[r2SCAN] Mn3SnC (Pm-3m): density of states at the Fermi energy including spin-orbit interaction = 0.76 per eV per atom
[r2SCAN+rVV10] Ba2PtBi6 (P-3m1): density of states at the Fermi energy including spin-orbit interaction = 0.67 per eV per atom
[r2SCAN] Pd7Pt2Ga2 (Imm2): density of states at the Fermi energy including spin-orbit interaction = 0.58 per eV per atom
[r2SCAN] Pt5TlAs (P4/mmm): density of states at the Fermi energy including spin-orbit interaction = 0.16 per eV per atom
[r2SCAN+rVV10] Ba2AuTeSe5 (Cmc21): density of states at the Fermi energy including spin-orbit interaction = 0.20 per eV per atom
[r2SCAN] Ta3IrAl2C (Fd-3m): density of states at the Fermi energy including spin-orbit interaction = 0.32 per eV per atom, cohesive energy with SOC = 7.07 eV per atom
[r2SCAN] Sc12Ni5Bi (Immm): density of states at the Fermi energy including spin-orbit interaction = 0.80 per eV per atom
[r2SCAN] Hf2Mo (I4/mmm): density of states at the Fermi energy including spin-orbit interaction = 1.10 per eV per atom
[r2SCAN+rVV10] Sn3AsTeS (P21/m): density of states at the Fermi energy including spin-orbit interaction = 0.31 per eV per atom
[r2SCAN] BaCoSn3 (I4mm): density of states at the Fermi energy including spin-orbit interaction = 0.44 per eV per atom
[r2SCAN+rVV10] Sr3Bi2O (Cmcm): density of states at the Fermi energy including spin-orbit interaction = 0.18 per eV per atom
[r2SCAN+rVV10] NpPo (R-3m): density of states at the Fermi energy including spin-orbit interaction = 0.86 per eV per atom
[r2SCAN+rVV10] AgCuSbTe3 (P21/m): density of states at the Fermi energy including spin-orbit interaction = 0.42 per eV per atom
[r2SCAN] MgPtAl4 (Cmcm): density of states at the Fermi energy including spin-orbit interaction = 0.29 per eV per atom, cohesive energy with SOC = 4.01 eV per atom
[r2SCAN] SrRhSn4 (Cmcm): density of states at the Fermi energy including spin-orbit interaction = 0.42 per eV per atom
[r2SCAN] Y3Pt4Al7 (C2/m): density of states at the Fermi energy including spin-orbit interaction = 0.44 per eV per atom, cohesive energy with SOC = 5.22 eV per atom
[r2SCAN] HfAuZn2 (P4/mmm): density of states at the Fermi energy including spin-orbit interaction = 0.59 per eV per atom
[r2SCAN+rVV10] Ba2UTiTe7 (Pnma): density of states at the Fermi energy including spin-orbit interaction = 0.28 per eV per atom
[r2SCAN] Ra2EuMoO6 (Fm-3m): density of states at the Fermi energy including spin-orbit interaction = 0.34 per eV per atom
[r2SCAN] Ba2MnPt3Sn4 (P-4m2): density of states at the Fermi energy including spin-orbit interaction = 0.48 per eV per atom
[r2SCAN+rVV10] LaCoIn2Te (P4/mmm): density of states at the Fermi energy including spin-orbit interaction = 0.19 per eV per atom
[r2SCAN] Zr2Ag3Au2 (Cmmm): density of states at the Fermi energy including spin-orbit interaction = 0.61 per eV per atom
[r2SCAN] Ir2Ga3 (P-3m1): density of states at the Fermi energy including spin-orbit interaction = 0.55 per eV per atom
[r2SCAN] La8RuAu2C (P-1): density of states at the Fermi energy including spin-orbit interaction = 0.80 per eV per atom